DFT results

YNiC (space group P42/mmc, No. 131) by PBEsol, quasi-harmonic to first order => orientationally averaged linear TEC α at T = 300 K (GGA-PBEsol) 6.1 ×10⁻⁶ K⁻¹, DFT-PBEsol average linear TEC in the range 300–1000 K 7.2 ×10⁻⁶ K⁻¹, PBEsol Grüneisen parameter γ at 300 K 1.13, thermal pressure coefficient αK_T at 300 K (PBEsol) 2.55 MPa/K